Calculated properties

Formula & System & Functional & Remark & Result \\
\hline
Cl solute atom at a CSL interface of Cu(111) and Ru(0001) & solute coverage 1 atom per 0.72 nm², 13:12 coincidence cell, 16.1° rotation, Ru strained -2.7% and -2.7% & r²SCAN & this method missed its lab check; an idealized interface, with no sites tried inside the Ru; the conductor would break within itself first & Rice-Wang change in the work of separation per solute atom (negative if embrittling) (solute on the Cu fracture surface) -3.34 eV; change in the work of separation per area (solute on the Cu fracture surface) -0.74 J/m² \\
Al in fcc Cu at the Σ = 11 symmetric tilt boundary, GB plane (113), rotation axis [1$\bar{1}$0] & 1 solute atom per 0.85 nm² & GGA-PBEsol & only its sign in r2SCAN was checked against measurements & Rice-Wang change in the work of separation per solute atom (negative if embrittling) (solute left where the cleavage finds it) 0.01 eV \\
O at the (10-11)[1-210] symmetric tilt grain boundary in hcp Ti & one solute atom per 0.78 nm² & RPBE & only its sign in r2SCAN was checked against measurements; the host has moments that may be an artifact & Rice-Wang change in the work of separation per solute atom (negative if embrittling) (solute left where the cleavage finds it) -0.34 eV \\
titanium substituted for silicon at the (112)[1$\bar{1}$0] symmetrical tilt grain boundary in C11b-structured WSi$_{2}$ & 1 solute atom per 0.82 nm² & RPBE & not checked against measurements & Rice-Wang change in the work of separation per solute atom (negative if embrittling) (solute left where the cleavage finds it) 0.65 eV \\
NiAl (CsCl prototype), Σ3 (112)[1$\bar{1}$0] symmetric tilt grain boundary, P on Al site & 1 solute atom per 0.80 nm² & GGA-PBEsol & not checked against measurements & Rice-Wang change in the work of separation per solute atom (negative if embrittling) (solute at its most stable site on either fracture surface) -1.11 eV \\
interstitial H at the coincidence interface of C54 TiSi2(001) with Ta-terminated WC-type TaN(0001) & 1 solute per 1.38 nm², 7:19 surface-cell coincidence, twist 4.2°, TaN strain -1.2% and -1.8%, axes set so that a < b < c & GGA-PBEsol & the same calculation in r2SCAN missed its lab check; an idealized interface, with no sites tried inside the TaN; the conductor would break within itself first & Rice-Wang change in the work of separation per solute atom (negative if embrittling) (solute on the TiSi2 fracture surface) -0.03 eV \\
interstitial C at the Σ5 (310)[001] symmetric tilt grain boundary in θ-CuAl2 & 1 solute atom per 0.91 nm² & r²SCAN & not checked against measurements & Rice-Wang change in the work of separation per solute atom (negative if embrittling) (solute at its most stable site on either fracture surface) -0.35 eV; change in the work of separation per area (solute at its most stable site on either fracture surface) -0.06 J/m²; free-surface segregation energy from an interstitial site in bulk CuAl2 (negative if bound) (solute at its most stable site on either fracture surface) -0.64 eV \\
Ag at the Σ19 symmetric tilt grain boundary of bcc Mo with boundary plane (116) and tilt axis [1$\bar{1}$0] & 1 solute atom per 0.61 nm² & r²SCAN & only its sign was checked against measurements & Rice-Wang change in the work of separation per solute atom (negative if embrittling) (solute left where the cleavage finds it) -0.70 eV; change in the work of separation per area (solute left where the cleavage finds it) -0.18 J/m² \\
Ti substituting for Si at the coincidence interface of Si-terminated CoSi2(111) with β-Si3N4(0001) & one solute atom per 0.49 nm², matched at 4:1 surface cells, rotated by 0°, Si3N4 strained by -1.2% and -1.2% & r²SCAN & this method missed its lab check; an idealized interface, with no sites tried inside the Si3N4; the fracture surfaces are metastable; includes a transfer of charge that parted faces wouldn't have & Rice-Wang change in the work of separation per solute atom (negative if embrittling) (solute on the Si3N4 fracture surface) 0.40 eV; change in the work of separation per area (solute on the Si3N4 fracture surface) 0.13 J/m² \\
S substituting for Al at the coincidence interface of NiAl(110) with Ta-terminated WC-type TaN(0001) & Γ = 1/1.51 atoms/nm², 13:20 interface supercell, twisted by 16.1°, TaN lattice strained 1.5% and -0.6% & r²SCAN & this method missed its lab check; an idealized interface, with no sites tried inside the TaN; the host has moments that may be an artifact; the conductor would break within itself first & Rice-Wang change in the work of separation per solute atom (negative if embrittling) (solute on the TaN fracture surface) -2.13 eV; change in the work of separation per area (solute on the TaN fracture surface) -0.23 J/m² \\
Cl on the Si site at the Σ11 (113)[1$\bar{1}$0] symmetric tilt grain boundary in fluorite NiSi$_{2}$ & 1 solute atom per 0.72 nm² & RPBE & not checked against measurements & Rice-Wang change in the work of separation per solute atom (negative if embrittling) (solute at its most stable site on either fracture surface) -2.04 eV \\
interstitial H at the (011) twin boundary in NiSi with the MnP structure & 1 solute atom per 0.66 nm² & RPBE & not checked against measurements & Rice-Wang change in the work of separation per solute atom (negative if embrittling) (solute at its most stable site on either fracture surface) -1.58 eV \\
rhenium at the coincidence-lattice interface of molybdenum (110) with the nitrogen-terminated (0001) face of WC-type TaN & Γ = 1/1.05 atoms/nm², 15:14 interface supercell, twisted by 0.4°, TaN lattice strained 1.4% and -0.7% & GGA-PBEsol & the same calculation in r2SCAN missed its lab check; an idealized interface, with no sites tried inside the TaN; the fracture surfaces are metastable & Rice-Wang change in the work of separation per solute atom (negative if embrittling) (solute on the TaN fracture surface) 0.81 eV \\
interstitial B at the coincidence interface of RuAl(110) with Ti-terminated TiN(111) & Γ = 1/1.64 atoms/nm², 13:21 interface supercell, twisted by 11.3°, TiN lattice strained 1.7% and -1.2% & GGA-PBEsol & the same calculation in r2SCAN missed its lab check; an idealized interface, with no sites tried inside the TiN; the conductor would break within itself first & Rice-Wang change in the work of separation per solute atom (negative if embrittling) (solute on the TiN fracture surface) 1.01 eV \\
cobalt segregated at the Ru(0001)∥Si-terminated 3C-SiC(111) coincidence interface & Γ = 1/0.76 atoms/nm², 4:3 interface supercell, twisted by 30°, SiC lattice strained 1.4% and 1.4% & r²SCAN & this method missed its lab check; an idealized interface, with no sites tried inside the SiC & Rice-Wang change in the work of separation per solute atom (negative if embrittling) (solute on the Ru fracture surface) -0.08 eV; change in the work of separation per area (solute on the Ru fracture surface) -0.02 J/m² \\
C at the coherent interface of Ir(111) with Ru(0001) & one solute atom per 0.77 nm², matched at 1:1 surface cells, rotated by 0°, Ru strained by 0.5% and 0.5% & r²SCAN & this method missed its lab check; an idealized interface, with no sites tried inside the Ru; the conductor would break within itself first & Rice-Wang change in the work of separation per solute atom (negative if embrittling) (solute on the Ir fracture surface) -1.85 eV; change in the work of separation per area (solute on the Ir fracture surface) -0.39 J/m² \\
hydrogen impurity at the CSL Σ3 (112)[1$\bar{1}$0] symmetric tilt boundary in face-centred cubic iridium & 1 solute atom per 0.72 nm² & r²SCAN & only its sign was checked against measurements & Rice-Wang change in the work of separation per solute atom (negative if embrittling) (solute at its most stable site on either fracture surface) -1.20 eV; change in the work of separation per area (solute at its most stable site on either fracture surface) -0.27 J/m² \\
Cl substituting for Ni at the coincidence interface of Si-terminated NiSi2(111) with Ti-terminated TiN(111) & Γ = 1/0.88 atoms/nm², 7:12 interface supercell, twisted by 10.9°, TiN lattice strained -2.8% and -2.8% & r²SCAN & this method missed its lab check; an idealized interface, with no sites tried inside the TiN; the conductor would break within itself first & Rice-Wang change in the work of separation per solute atom (negative if embrittling) (solute on the NiSi2 fracture surface) -2.48 eV; change in the work of separation per area (solute on the NiSi2 fracture surface) -0.45 J/m² \\
Al impurity at the Σ5 (310)[001] symmetric tilt grain boundary in face-centered cubic Rh & 1 solute atom per 0.91 nm² & RPBE & only its sign in r2SCAN was checked against measurements & Rice-Wang change in the work of separation per solute atom (negative if embrittling) (solute left where the cleavage finds it) 0.14 eV \\
boron incorporated interstitially at the coincidence phase boundary between (111)-oriented Al$_{3}$Sc and N-terminated, (111)-oriented TiN & Γ = 1/0.87 atoms/nm², 1:4 interface supercell, twisted by 0°, TiN lattice strained -3.4% and -3.4% & RPBE & the same calculation in r2SCAN missed its lab check; an idealized interface, with no sites tried inside the TiN; the conductor would break within itself first & Rice-Wang change in the work of separation per solute atom (negative if embrittling) (solute on the TiN fracture surface) -3.82 eV \\
C solute atom at a CSL interface of Mo(110) and Ru(0001) & solute coverage 1 atom per 1.05 nm², 15:16 coincidence cell, 24.7° rotation, Ru strained 3% and 0.9% & GGA-PBEsol & the same calculation in r2SCAN missed its lab check; an idealized interface, with no sites tried inside the Ru & Rice-Wang change in the work of separation per solute atom (negative if embrittling) (solute on the Mo fracture surface) -0.36 eV \\
O at the coincidence interface of Ru(0001) with two sheets of graphene & one solute atom per 0.82 nm², matched at 13:16 surface cells, rotated by 13.9°, graphene strained by -1% and -1% & r2SCAN+rVV10 & the same calculation in r2SCAN missed its lab check; an idealized interface, with no sites tried inside the graphene & Rice-Wang change in the work of separation per solute atom (negative if embrittling) (solute on the graphene fracture surface) 2.90 eV; change in the work of separation per area (solute on the graphene fracture surface) 0.57 J/m² \\
interstitial H at the Σ5 (310)[001] symmetric tilt grain boundary in L12 Al3Sc & one solute atom per 1.06 nm² & RPBE & not checked against measurements & Rice-Wang change in the work of separation per solute atom (negative if embrittling) (solute at its most stable site on either fracture surface) -0.46 eV \\
Zn at the coincidence interface of Cu(111) with N-terminated TiN(111) & one solute atom per 0.66 nm², matched at 4:3 surface cells, rotated by 30°, TiN strained by -2.4% and -2.4% & r²SCAN & this method missed its lab check; an idealized interface, with no sites tried inside the TiN & Rice-Wang change in the work of separation per solute atom (negative if embrittling) (solute on the Cu fracture surface) -0.24 eV; change in the work of separation per area (solute on the Cu fracture surface) -0.06 J/m² \\
P substituting for Si at the (112)[1-10] symmetric tilt grain boundary in C11b MoSi2 & one solute atom per 0.82 nm² & r²SCAN & not checked against measurements & Rice-Wang change in the work of separation per solute atom (negative if embrittling) (solute at its most stable site on either fracture surface) -0.59 eV; change in the work of separation per area (solute at its most stable site on either fracture surface) -0.12 J/m²; free-surface segregation energy from a substitutional site in bulk MoSi2 (negative if bound) (solute at its most stable site on either fracture surface) -1.37 eV \\
oxygen at the coincidence-lattice interface of iridium (111) with the titanium-terminated (111) face of TiN & Γ = 1/1.02 atoms/nm², 16:13 interface supercell, twisted by 13.9°, TiN lattice strained 0.8% and 0.8% & RPBE & the same calculation in r2SCAN missed its lab check; an idealized interface, with no sites tried inside the TiN; the conductor would break within itself first & Rice-Wang change in the work of separation per solute atom (negative if embrittling) (solute on the TiN fracture surface) -4.27 eV \\
Cl solute atom at a CSL interface of Mo(110) and Ti(0001) & solute coverage 1 atom per 1.05 nm², 15:14 coincidence cell, 0.4° rotation, Ti strained 1.4% and -0.6% & r²SCAN & this method missed its lab check; an idealized interface, with no sites tried inside the Ti; the partner has distorted; a lower, rearranged form isn't counted; the host has moments that may be an artifact & Rice-Wang change in the work of separation per solute atom (negative if embrittling) (solute on the Ti fracture surface) -5.09 eV; change in the work of separation per area (solute on the Ti fracture surface) -0.77 J/m² \\
Ti at the coincidence interface of Mo(110) with TiN(001) & one solute atom per 0.84 nm², matched at 12:10 surface cells, rotated by 26.2°, TiN strained by -1.9% and -4.1% & GGA-PBEsol & the same calculation in r2SCAN missed its lab check; an idealized interface, with no sites tried inside the TiN; the fracture surfaces are metastable & Rice-Wang change in the work of separation per solute atom (negative if embrittling) (solute on the Mo fracture surface) -0.11 eV \\
Mg substituting for Al at the Σ5 (310)[001] symmetric tilt grain boundary in CsCl-type RuAl & one solute atom per 0.84 nm² & r²SCAN & not checked against measurements & Rice-Wang change in the work of separation per solute atom (negative if embrittling) (solute left where the cleavage finds it) -0.20 eV; change in the work of separation per area (solute left where the cleavage finds it) -0.04 J/m²; free-surface segregation energy from a substitutional site in bulk RuAl (negative if bound) (solute left where the cleavage finds it) -1.26 eV \\
silver at the coincidence interface joining the (111) face of copper to the tantalum-terminated (0001) face of trigonal Ta$_{2}$N & Γ = 1/0.72 atoms/nm², 13:9 interface supercell, twisted by 13.9°, Ta$_{2}$N lattice strained -1.2% and -1.2% & RPBE & the same calculation in r2SCAN missed its lab check; an idealized interface, with no sites tried inside the Ta2N; the conductor would break within itself first & Rice-Wang change in the work of separation per solute atom (negative if embrittling) (solute on the Ta2N fracture surface) -0.67 eV \\
Si replacing Al at the coincidence interface between Al$_{3}$Sc(111) and Ru(0001) & solute coverage 1 atom per 0.87 nm², 3:13 coincidence cell, 16.1° rotation, Ru strained 2.7% and 2.7% & RPBE & the same calculation in r2SCAN missed its lab check; an idealized interface, with no sites tried inside the Ru; the conductor would break within itself first & Rice-Wang change in the work of separation per solute atom (negative if embrittling) (solute on the Al3Sc fracture surface) -0.12 eV \\
aluminum at the coincidence-lattice interface of iridium (111) with the tantalum-terminated (0001) face of WC-type TaN & Γ = 1/1.02 atoms/nm², 16:13 interface supercell, twisted by 13.9°, TaN lattice strained 2.7% and 2.7% & r²SCAN & this method missed its lab check; an idealized interface, with no sites tried inside the TaN; the host has moments that may be an artifact; the conductor would break within itself first & Rice-Wang change in the work of separation per solute atom (negative if embrittling) (solute on the Ir fracture surface) -0.44 eV; change in the work of separation per area (solute on the Ir fracture surface) -0.07 J/m² \\